{"compound": "HNEt2 adsorbed on bare CoSi2(111), ending in a Si-Co-Si trilayer", "system": "undissociated, 0.91 molecules/nm²", "method": "r2SCAN+rVV10", "net Bader charge on the adsorbate [e]": -0.02, "work function change on adsorption [eV]": -1.44}
{"compound": "CCHC adsorbed on Rh(111) precovered with 4.0 I per nm²", "system": "1.01 nm² cell", "method": "rev-vdW-DF2", "net Bader charge on the adsorbate [e]": -0.61, "work function change on adsorption [eV]": -0.04, "highest harmonic wavenumber of the adsorbate [cm-1]": 3034}
{"compound": "N/Ti-terminated TiN(100) with adsorbed Ti(NH2)(HI)", "method": "rev-vdW-DF2", "remark": "some starts fell apart, so it may be short-lived", "net Bader charge on the adsorbate [e]": 0.06, "work function change on adsorption (one adsorbate per 1.07 nm²) [eV]": 0.44, "highest harmonic wavenumber of the adsorbate [cm-1]": 3439}
{"compound": "atomic Si adsorbed on Ni/Si-terminated NiSi(111)", "method": "rev-vdW-DF2", "net Bader charge on the adsorbate [e]": 0.04, "work function change on adsorption (one adsorbate per 1.16 nm²) [eV]": 0.00, "highest harmonic wavenumber of the adsorbate [cm-1]": 291}
{"compound": "Ti(NMe2)4 adsorbed on bare InP(110)", "system": "coverage 0.68 per nm², intact", "method": "r2SCAN+rVV10", "net Bader charge on the adsorbate [e]": 0.11, "vacuum level shift on adsorption [eV]": -1.26}
{"compound": "RuH adsorbed on the Ru(0001) surface", "method": "rev-vdW-DF2", "net Bader charge on the adsorbate [e]": -0.15, "work function change on adsorption (one adsorbate per 1.02 nm²) [eV]": -0.37, "highest harmonic wavenumber of the adsorbate [cm-1]": 1404}
{"compound": "Al(OiPr)3 adsorbed on bare Cu(111)", "system": "undissociated, 0.67 molecules/nm²", "method": "r2SCAN+rVV10", "net Bader charge on the adsorbate [e]": 0.01, "work function change on adsorption [eV]": -0.71}
{"compound": "GaMe3 adsorbed on β-Si3N4(0001) with 6.0 NH2 and 6.0 NH per nm²", "system": "coverage 0.67 per nm², intact", "method": "r2SCAN+rVV10", "net Bader charge on the adsorbate [e]": -0.12, "vacuum level shift on adsorption [eV]": 0.88}
{"compound": "CCCCC on the Al-terminated (100) surface of RuAl", "method": "rev-vdW-DF2", "net Bader charge on the adsorbate [e]": -3.24, "work function change on adsorption (one adsorbate per 1.07 nm²) [eV]": 1.09, "highest harmonic wavenumber of the adsorbate [cm-1]": 1766}
{"compound": "COS/cubic TaN(100) adsorption system (bare surface, distorted)", "system": "undissociated, 0.65 molecules/nm²", "method": "r2SCAN+rVV10", "remark": "the thin slab distorts; the surface is metastable, as it has a lower form; a bond of the surface opens", "net Bader charge on the adsorbate [e]": -1.01, "work function change on adsorption [eV]": 0.62}
{"compound": "AlCl3 on H-covered Co(0001) (θ_H = 1 ML, fcc hollows)", "system": "undissociated, 1.19 molecules/nm²", "method": "r2SCAN+rVV10", "net Bader charge on the adsorbate [e]": -0.02, "work function change on adsorption [eV]": 1.16, "magnitude of the adsorbate's Hirshfeld spin moment [μB]": 0.05}
{"compound": "BH3 adsorbed on α-quartz SiO2(0001) with 9.7 geminal silanols per nm²", "system": "coverage 0.70 per nm², intact", "method": "r2SCAN+rVV10", "net Bader charge on the adsorbate [e]": 0.00, "vacuum level shift on adsorption [eV]": 0.38}
{"compound": "CC(O)CO adsorbed on the Mo(111) surface", "method": "rev-vdW-DF2", "net Bader charge on the adsorbate [e]": -2.55, "work function change on adsorption (one adsorbate per 1.2 nm²) [eV]": 0.20, "highest harmonic wavenumber of the adsorbate [cm-1]": 1262}
{"compound": "CHC adsorbed on Al-terminated Al3Ta(110)", "method": "rev-vdW-DF2", "net Bader charge on the adsorbate [e]": -1.97, "work function change on adsorption (one adsorbate per 1.4 nm²) [eV]": -0.10, "highest harmonic wavenumber of the adsorbate [cm-1]": 3053}
{"compound": "CH3NC(CH3)O adsorbed on the Ir(111) surface", "method": "rev-vdW-DF2", "net Bader charge on the adsorbate [e]": -0.33, "work function change on adsorption (one adsorbate per 1.03 nm²) [eV]": -1.19, "highest harmonic wavenumber of the adsorbate [cm-1]": 3066}
{"compound": "TiCp2Cl2 adsorbed on hydroxylated α-Al2O3(0001), with 15.3 bridging OH per nm²", "system": "undissociated, 0.73 molecules/nm²", "method": "r2SCAN+rVV10", "net Bader charge on the adsorbate [e]": -0.01, "vacuum level shift on adsorption [eV]": 0.63}